Calculated properties

a shorted capacitor of wurtzite Al0.67Sc0.33N (0001) between Mo(110) electrodes, 8 cation planes thick, ordered alloy with zigzag chains of the rarer cation, bcc Mo strained to fit the film, abrupt single-domain model, with 1/3 H added for each outermost cation at its top interface, polarized away from the top interface | RPBE on r2SCAN+rVV10 geometries (remark: not checked against measurements) | out-of-plane internal field E_int in the film (positive if parallel to the polarization) 1.7 MV/cm
near-interfacial V_O defect containing 2 added H atoms, a-Al2O3 on a-SiO2, 5.2 Å into the amorphous Al2O3 from interface 1 | HISS (remark: one site in one model; the passivant doesn't stay bonded at the defect; includes a wider rearrangement of the stack; an unsure charge correction; the same calculation in HSE06 missed its lab check) | ε(+4/+2) − E_VBM, a-Al2O3 2.89 eV